Computed values

Calculations on AgCa₂ [I4/mcm] with r²SCAN-L yield a DOS near EF (about ±0.2 eV) of 0.765 states/eV per atom.

Calculations on Hg₂CdMgSe₄ [P4mm] (lattice parameters set to MgCdHg₂S₄ values) with HSE06 yield a DOS near EF (about ±0.2 eV) of 0.159 states/eV per atom.